DFT results

Compound  Space group  Case  Theory  Remark  Result
GaBP₂  Pmc2₁, #26  -  hybrid DFT (HSE06)  -  calculated VBM–CBM gap 1.0 eV
PtV2Si2  P4/mbm  -  OFR2  doubtful: it includes the strain energy of another functional's geometry  E_form -0.5 eV/atom
ZrTa₃C₄  I4/mmm, #139  -  DFT (PBEsol)  -  bulk resistivity at room temperature 17 μΩ·cm
Al₂SeSTe  Cc, #9  constrained to the Ga₂SeSTe lattice  DFT (PBEsol)  -  calculated lowest direct band-gap energy E_dir 2.522 eV